First-principles data

Cu2HgGeS4(110)/Ca2Si(011) heterojunction
functional: r²SCAN+rVV10 with HSE06 band edges
valence offset (film less substrate): -0.700 eV
conduction offset (film less substrate): -0.294 eV

triclinic HfZrO4(001) [baddeleyite (001)]/SrSe(100) heterojunction, coincidence cell 2
functional: r²SCAN+rVV10 with HSE06 band edges
valence offset (film less substrate): -2.50 eV
conduction offset (film less substrate): -0.0743 eV

Xe(111)/Mg2Si(111) heterojunction
functional: r²SCAN+rVV10 with HSE06 band edges
valence offset (film less substrate): -5.33 eV
conduction offset (film less substrate): 1.11 eV

ScBO3(10-14)/HfGeO4(001) heterojunction
functional: r²SCAN+rVV10 with HSE06 band edges
valence offset (film less substrate): 0.312 eV
conduction offset (film less substrate): 0.387 eV

Pnma GeSe(100) on Cmcm InPO4(001)
functional: r²SCAN+rVV10 with HSE06 band edges
valence offset (film less substrate): 2.75 eV
conduction offset (film less substrate): -0.450 eV

CdTe(110)/Ga3PO7(11-20) heterojunction
functional: r²SCAN+rVV10 with HSE06 band edges
valence offset (film less substrate): 2.23 eV
conduction offset (film less substrate): -1.95 eV

OsAs2(101)/Ge(100) heterojunction
functional: r²SCAN+rVV10 with HSE06 band edges
valence offset (film less substrate): -0.596 eV
conduction offset (film less substrate): -0.0127 eV

Sr2Si(001)/RbF(100) heterojunction
functional: r²SCAN+rVV10 with HSE06 band edges
valence offset (film less substrate): 7.01 eV
conduction offset (film less substrate): 0.0617 eV

BP(111)A/ZnO(0001)B heterojunction, coincidence cell 2
functional: r²SCAN+rVV10 with HSE06 band edges
valence offset (film less substrate): 2.30 eV
conduction offset (film less substrate): 1.73 eV

CoF2(100)/Si(110) heterojunction
functional: r²SCAN+rVV10 with HSE06 band edges
valence offset (film less substrate): -2.86 eV
conduction offset (film less substrate): 0.996 eV

cubic HfO2(111)/SrO(100) heterojunction
functional: r²SCAN+rVV10 with HSE06 band edges
valence offset (film less substrate): -1.35 eV
conduction offset (film less substrate): -0.689 eV

Sr2SnS4(010)/La2SiO5(10-1) heterojunction
functional: r²SCAN+rVV10 with HSE06 band edges
valence offset (film less substrate): 1.35 eV
conduction offset (film less substrate): -1.31 eV

ScAlO3(001)/CuGaS2(110) heterojunction
functional: r²SCAN+rVV10 with HSE06 band edges
valence offset (film less substrate): -2.34 eV
conduction offset (film less substrate): 2.02 eV

cubic HfO2(110)/BaTiF6(01-12) heterojunction
functional: r²SCAN+rVV10 with HSE06 band edges
valence offset (film less substrate): 3.60 eV
conduction offset (film less substrate): 2.40 eV

I4/mmm Ba4As2O(001) on R-3m Ge4As2Te7(0001), fit 2
functional: r²SCAN+rVV10 with HSE06 band edges
valence offset (film less substrate): -0.277 eV
conduction offset (film less substrate): 0.691 eV

YScO3(110)/Li2O(111) heterojunction
functional: r²SCAN+rVV10 with HSE06 band edges
valence offset (film less substrate): -0.858 eV
conduction offset (film less substrate): -1.22 eV